DFT results

## HfCp(NMe2)3 adsorbed on fluorinated monoclinic ZrO2(-111), with 18.0 F per nm², 0.75 intact molecules per nm²
r²SCAN+rVV10 results
remark: the surface is metastable, as it has a lower form; a bond of the surface opens
length of the shortest adsorbate-to-surface N-Zr bond: 2.21 Å
largest Hf-N bond length change, adsorbed minus free molecule: 0.308 Å
largest Hf-C bond length change, adsorbed minus free molecule: -0.054 Å
largest C-N bond length change, adsorbed minus free molecule: 0.050 Å